Q: What does r2SCAN give for a Ga atom (bonded to 4 O; 2.37 Å from the defect) at interstitial H (charge -1; as a hydroxyl; nearest metals Ga at 2.4 Å, In at 2.6 Å, In at 2.6 Å, In at 2.6 Å and In at 2.9 Å) in amorphous In-Ga-Zn oxide (In:Ga:Zn = 2:2:1) (remark: such values missed their lab check; a learned potential made the glass; it may ionize in a larger cell; metals trap two of the electrons, and in HSE06 such forms are almost never as stable as charge +1)?
A: The gallium-71 quadrupolar coupling C_Q is -7.9 MHz and the EFG asymmetry parameter η is 0.04.

Task: estimate the HSE06 result for a Mg_C center in diamond (carbon) (charge +1, spin 3/2, about Td symmetry).
Answer: total spin population on the C atoms 2.81 electrons and total spin population on the Mg atoms 0.19 electrons